Calculated properties

## amorphous HfO2 between TiN(111) electrodes with 5.2 more O per nm², model's 26 Hf atoms bonded to seven O in the amorphous HfO2 in a stack
PBEsol on r2SCAN geometries results
remark: atoms' shifts narrowly missed their lab check; one small model of the interface; the stack has a lower, rebuilt form; the shift's zero is unsure by a few tenths of an eV; the frozen core made Hf's shifts 21% too large in test molecules
mean Hf 4f initial-state CLS with respect to the average line position 3–5.5 Å from the metal in a-HfO2: 0.08 eV
minimum initial-state ΔEB(Hf 4f) relative to the mean EB at 3–5.5 Å from the metal in amorphous HfO2: -0.71 eV
maximum initial-state contribution to the Hf 4f binding-energy shift, measured from the mean line 3 to 5.5 Å into the amorphous HfO2 from the metal: 0.60 eV